Computed values

Task: estimate the HSE06 hybrid DFT result for HfZrMoN2 [R3m].
Answer: energy of formation -1.16 eV per atom

Task: estimate the BEEF-vdW result for LaRuSn [P4/nmm].
Answer: energy of formation -0.53 eV per atom